When the thermal ALD cycle MoO2I2 / purge / NH3 / purge for Mo on Mo(111) (doses: 10 Pa for 2 s then 100 Pa for 10 s, with 5 s purges) is calculated with a mean-field microkinetic model on optB88-vdW//rev-vdW-DF2 (worse than guessing on published processes) (remark: this model missed its lab check; a real surface may go on oxidising; saturation is unsure, as dense layers rebuild the surface; no growth of Mo, with solid MoO2 favoured; that may be false, as this functional puts deposition too far uphill), the net Mo growth per cycle (200 °C) is 0.00 atoms/nm².